According to r2SCAN+rVV10, H2S adsorbed on monolayer WS2 (freestanding) (0.72 intact molecules per nm²) has a shortest non-bonded adsorbate S to surface S distance of 3.48 Å and a maximum change in S–H bond length upon adsorption of 0.002 Å. At the r2SCAN+rVV10 level, MeSH adsorbed on a free monolayer of MoS2 (0.72 intact molecules per nm²) shows a shortest non-bonded adsorbate S to surface S distance of 3.55 Å, a maximum change in C–H bond length upon adsorption of 0.002 Å, a maximum change in S–C bond length upon adsorption of -0.001 Å and a maximum change in S–H bond length upon adsorption of 0.001 Å.